Calculated properties

According to r²SCAN, monoclinic InGa3N3Sb in No. 8 (-1.2% biaxial strain in the (001) plane) has a unit cell dimension a of 14.91 Å, a unit cell dimension b of 3.369 Å, a lattice parameter c of 6.349 Å, a theoretical density of 5.480 g cm⁻³, an average nearest-neighbor distance of 2.018 Å and a shortest bond length from In to its first coordination sphere of 2.158 Å.